Calculated properties

- the gas-phase ligand exchange MoCl4 + Si2H6 → MoHCl3 + SiH3SiH2Cl: ωB97M-V//ωB97X-D3(BJ) (remark: not checked against measurements) reaction enthalpy at 298 K 12.3 kJ/mol, Gibbs energy of reaction at 100 °C and 1 bar 1.6 kJ/mol, Gibbs energy of reaction at 200 °C and 1 bar -1.6 kJ/mol, Gibbs energy of reaction at 300 °C and 1 bar -4.8 kJ/mol, Gibbs energy of reaction at 400 °C and 1 bar -8.0 kJ/mol
- BaF2 (barium fluoride) [Fm-3m, no. 225], decohesion between adjacent (211) planes, fluorite structure, cleaved between atomic layers 1.26 Å apart, both surfaces terminated by Ba and F: DFT (r2SCAN) rigid separation energy (at a rigid opening of 0.15 Å) 0.038 J/m², rigid separation energy (at a rigid opening of 0.3 Å) 0.129 J/m², rigid separation energy (at a rigid opening of 0.45 Å) 0.250 J/m², rigid separation energy (at a rigid opening of 0.6 Å) 0.384 J/m², rigid separation energy (at a rigid opening of 0.67 Å) 0.449 J/m², rigid separation energy (at a rigid opening of 0.8 Å) 0.568 J/m²
- F-atom loss on electron ionization of gaseous MoHF4 (products: MoHF3⁺ + F + 2 e⁻): B2GP-PLYP-D3(BJ)//ωB97X-D3(BJ) (remark: not checked against measurements) thermochemical threshold energy at 0 K 13.33 eV
- 2×1 reconstruction of the clean Si(001) surface, reaction P(SiH3)3(g) → P(SiH3)2* + SiH3* (dissociative adsorption; the two halves go to the two atoms of one dimer) at whichever two nearby dimer atoms give the lowest path (bare Si and bare Si), periodic surface cell, 2.36 nm²: r2SCAN+rVV10 P-Si distance at the transition state (a bond that the reaction forms) 2.27 Å, Si-Si distance at the transition state (a bond that the reaction forms) 2.63 Å, P-Si distance at the transition state (a bond that the reaction breaks) 2.52 Å, lower bound on the transition state's imaginary frequency 205 cm-1
- gas-phase CHClBr2 fragmenting into CHBr2 and atomic chlorine: r2SCAN-D4//ωB97X-D3(BJ) (remark: not checked against measurements) bond dissociation energy at 0 K 3.02 eV
- fluorinated β-Ga2O3(010) with 11.6 F/nm², ligand transfer F* + SnCl4 → Cl* + SnFCl3, which hands Cl to a top Ga atom (originally bonded to 3 F and 2 O), 1.37 nm^2 surface supercell: transition-state theory on r2SCAN+rVV10 (remark: this method missed its lab check on barriers; a higher saddle may lie on the way; a lower path may exist; the barrier may be largely the molecule's release from another site; the products lie above the transition state; the surface is metastable, as it has a lower form) log10 of the rate constant of crossing the barrier in s⁻¹ (from the adsorbed state, 150 °C) 5.3, log10 of the rate constant of crossing the barrier in s⁻¹ (from the adsorbed state, 250 °C) 6.7, log10 of the rate constant of crossing the barrier in s⁻¹ (from the adsorbed state, 350 °C) 7.7
- the reaction CF2O* → CF2* + O* on Co(0001): harmonic transition-state theory on RPBE//rev-vdW-DF2 (remark: the reactant is unbound in this method, so this means little) log10 of the forward rate constant in s⁻¹ (200 °C) 6.2, log10 of the forward rate constant in s⁻¹ (300 °C) 7.4, log10 of the forward rate constant in s⁻¹ (400 °C) 8.3
- HfO2:Ba (Pca2₁, 3.12% cation-site substitution, 1.56% of O sites vacant for charge balance), (001) thin film, in-plane biaxial strain +2%, one Hf31BaO63 quasirandom supercell, homogeneous ferroelectric switching along the Pbcm path in which O²⁻ penetrates the cation planes: DFT-PBEsol (remark: not checked against measurements) switching barrier 164.1 meV per formula unit, energy of the reversed state relative to the start, with the dopants left in place -0.1 meV per formula unit, spontaneous polarization (half the charge switched along c) 68.2 μC/cm²
- bare (110) face of InP, C atom (in CH3; bonded to 3 H, and to In of the surface) of reacted GaMe3 (split into C2H6Ga (on P) and CH3 (on In)), adsorbed at a surface density of 0.68 × 10¹⁴ per cm²: PBEsol ΔSCF on r2SCAN+rVV10 geometries (remark: its lab check passed, but had no case like this; other products may be lower) core-level C 1s binding energy (from the vacuum level of the adsorbate-free surface, calibrated to one measured line) 288.00 eV
- the gas-phase dissociation PH(CF3)⁻ → P(CF3) + H⁻: ωB97M-V//ωB97X-D3(BJ) (remark: not checked against measurements) dissociation energy at 0 K 4.65 eV
- the reaction Ru(dmbd)(CO)3(g) + 6 Al(C2H5)3(g) → RuAl6(s) + dmbd(g) + 9 C2H4(g) + 9 C2H6(g) + 3 CO(g), dmbd: 2,3-dimethylbutadiene: optB88-vdW//rev-vdW-DF2 (remark: this method missed its lab check, putting depositions too far uphill) electronic reaction energy 2.51 eV, reaction free energy with each gas at 1 bar (200 °C) -7.11 eV, reaction free energy with each gas at 1 bar (300 °C) -8.97 eV, reaction free energy with each gas at 1 bar (400 °C) -10.79 eV
- reaction W((CH3)3CN)* → W(CH3C(CH2)(CH3)N)* + H* on Si-terminated tetragonal WSi2(112): harmonic transition-state theory on optB88-vdW//rev-vdW-DF2 (remark: the same calculation in rev-vdW-DF2 missed its lab check on barriers) log10 of the forward rate constant in s⁻¹ (200 °C) -7.0, log10 of the forward rate constant in s⁻¹ (300 °C) -3.6, log10 of the forward rate constant in s⁻¹ (400 °C) -1.3, log10 of the backward rate constant in s⁻¹ (300 °C, per site at unit coverages) -4.8
- gas-phase reaction V(OiPr)4 → V(OH)(OiPr)3 + propene: transition-state theory on r2SCAN-D4//PBE0-D3(BJ) (remark: not checked against measurements) log10 of the high-pressure rate constant in s⁻¹ (200 °C) -10.7, log10 of the high-pressure rate constant in s⁻¹ (300 °C) -6.4, log10 of the high-pressure rate constant in s⁻¹ (400 °C) -3.3
- [SbF4(OH)2]− in water, octahedrally coordinated, singlet spin state: B3LYP-D4/C-PCM with no outer waters O-H bond length of the most positive H 0.973 Å, zero-point energy 90.2 kJ/mol, coordination number of Sb 6
- anatase polymorph of TiO2 with substitution of 2 Ti by In and 2 O by F in every 8 formula units, lowest-energy configuration found, relaxed to zero stress, space group P-421m, parent anatase axes with a ≤ b: DFT-PBEsol (remark: the same calculation in PBEsol on the r2SCAN+rVV10 structure missed its lab check) optical permittivity along a 5.56, optical permittivity along b 5.56, optical permittivity along c 5.52
- SiFCH3 adsorbed on Si-terminated tetragonal MoSi2(112): r2SCAN+rVV10//rev-vdW-DF2 (remark: the same calculation in rev-vdW-DF2 missed its lab check) formation energy (against CH4(g), SiH4(g), HF(g) and H2(g)) -1.68 eV
- In-Ga-Zn oxide (amorphous, 3:1:2 metal atomic ratio), In atom (neighbours O at 2.11, 2.11 and 2.14 Å; nearest metal In at 3.16 Å; 1.76 Å from the defect) with the most spin in its sphere at an O vacancy (charge +1; the missing O was bonded to 1 In, 1 Ga and 2 Zn; nearest metals In at 1.8 Å, Zn at 2.2 Å, Zn at 2.6 Å, Ga at 3.0 Å and Ga at 3.6 Å): LAK on r2SCAN geometries (remark: a learned potential made the glass; this form is never the stable one in HSE06) net s spin on the atom (in its PAW sphere) 0.160 electrons, net p spin on the atom (in its PAW sphere) 0.093 electrons, net d spin on the atom (in its PAW sphere) -0.004 electrons
- Ni at the Σ5 (310)[001] symmetric tilt grain boundary in fcc Cu, substitutional at Cu site, 2.47 solute atoms/nm²: PBEsol + Landauer transport (remark: the same calculation in r2SCAN missed its lab check on pure metals' clean boundaries; the solute hardly binds there; the solute's site lies off the boundary plane) specific resistance added to the clean boundary's 0.040 fΩ m², specific resistance 0.192 fΩ m², mean electron reflection probability 18.0 %, Landauer conductance per area 0.9403 ×10¹⁵ S/m²
- L21 GaNi2Sc, single-crystalline, (111) top surface, in-plane current with I ⟂ [10-1], specularity parameter p = 0 at all surfaces: r2SCAN + a Boltzmann size-effect model (remark: not checked against measurements; its bulk resistivity comes from a calculation that missed its lab check) square-wire resistivity at 295 K (5 nm wide) 41.3 μΩ cm, square-wire resistivity at 295 K (10 nm wide) 31.1 μΩ cm, square-wire resistivity at 295 K (20 nm wide) 26.2 μΩ cm
- Ta in place of Hf paired with N in place of O at the 180° domain wall on (010) in polar orthorhombic (Pca21) Hf0.5Zr0.5O2, charge state 0, 3-fold O site, defect positions (0, 0, 0) and (0.25, -0.25, 0.25) in the cell of the nonpolar parent phase, alternating cation layers along c, tetragonal pattern and polar-layer registry preserved, 1 defect/53 Å² of wall: LDA on r2SCAN+rVV10 geometries (remark: not checked against measurements; the wall slides freely from some places) binding energy to the wall (positive if they attract) 0.150 eV
- conversion of adsorbed CH3C(O)CHC(CH2)O and adsorbed oxygen into adsorbed CH2C(O)CHC(CH2)O and adsorbed OH on Rh(211): rev-vdW-DF2 (remark: this method missed its lab check; the barrier may be too low, as DFT didn't follow the whole path) activation barrier from the separately adsorbed reactants 0.93 eV
- gas-phase dissociation AlH2(OSiMe3) → AlH2 + OSiMe3: CCSD(T)//ωB97X-D3(BJ) (remark: not checked against measurements) bond dissociation energy at 0 K 5.90 eV
- Ta2C [P-3m1], Ru migration by the vacancy mechanism, on Ta's site, paired with a vacancy of Ta, rich limits set by the pure elements or spontaneous vacancies, ignoring other compounds: RPBE on r2SCAN geometries (remark: the same calculation in r2SCAN missed its lab check; a structure wasn't relaxed in its final electronic state; diffusion in real samples may be far faster) activation energy of diffusion with equilibrium vacancies (Ta-rich) 7.58 eV, activation energy of diffusion with equilibrium vacancies (C-rich) 6.59 eV
- substitutional Cl on the S site of freestanding single-layer Janus MoSSe (2H phase): r2SCAN+rVV10+SOC (remark: such values missed their lab check) transition level above valence band (+1/0) 1.08 eV, transition level below conduction band (+1/0) 0.52 eV, transition level relative to the vacuum level (+1/0) -4.73 eV, transition level above valence band (0/-1) 1.80 eV, transition level below conduction band (0/-1) -0.20 eV, transition level relative to the vacuum level (0/-1) -4.01 eV